## zircon-type ZrSiO<sub>4</sub>, Cl–vacancy pair moving on the O sublattice, q = +3
r2SCAN results
migration barrier for 3D percolation: 3.37 eV
highest solute-jump saddle-point energy E<sub>sp</sub>: 3.21 eV